polar orthorhombic (Pca21) HfO2 with Ce on 6.25% of the cation sites, clamped to the polar phase's (001) plane at +3% biaxial strain, in its own lowest orientation, one quasi-random Hf30Ce2O64 cell by DFT-r2SCAN (remark: not checked against measurements) → calculated band gap (counting any defect levels) 2.3 eV
rocksalt-structured GaN with substitutional Cr at a cation fraction of 4.17%, fully relaxed, single Ga46Cr2N48 SQS by HSE06 on r2SCAN+rVV10 geometries (remark: this method missed its lab check) → calculated band gap (counting any defect levels) 2.0 eV
rutile-structured TiO2 with Sb-for-Ti substitutions and Ti vacancies (4 and 1, respectively, per 16 f.u.), lowest-energy configuration found, relaxed to zero stress, space group C2/m by HSE06 on r2SCAN+rVV10 geometries (remark: not checked against measurements; the rutile cell can't hold a distortion that may lower it) → calculated band gap 3.6 eV
wurtzite ZnO with Ca on 25% of the cation sites, (0001) film at -2% biaxial strain, one quasi-random Zn36Ca12O48 cell by HSE06 on r2SCAN+rVV10 geometries (remark: this method missed its lab check) → calculated band gap (counting any defect levels) 3.2 eV
KNbO3 perovskite, film orientation: (110), biaxial strain: +2%, space group: Cm, No. 8 by DD-PBE0 on r2SCAN+rVV10 geometries (remark: not checked against measurements; functionals give different space groups; one mode may be slightly unstable) → calculated band gap 3.9 eV
antipolar orthorhombic (Pbca) Hf0.5Zr0.5O2 with Sr on 3.12% of the cation sites and compensating vacancies on 1.56% of the O sites, clamped to the polar phase's (001) plane at -1% biaxial strain, in its own lowest orientation, one quasi-random Zr16Hf15SrO63 cell by DFT-r2SCAN (remark: not checked against measurements) → calculated band gap (counting any defect levels) 4.5 eV
polar orthorhombic (Pca21) ZrO2, (101) film at 0% biaxial strain, uniform polarization reversal with oxygen crossing the cation planes, through Pbcm by HSE06 on r2SCAN+rVV10 geometries → calculated band gap (at the transition state) 5.5 eV
ZrO2:La (Pca2₁, 6.25% cation-site substitution, 1.56% of O sites vacant for charge balance), (001)-oriented film at 0% epitaxial strain, biaxial, one Zr30La2O63 special quasirandom structure, uniform switching in which polar layers become spacers and vice versa by HSE06 on r2SCAN+rVV10 geometries → calculated band gap (at the transition state) 5.1 eV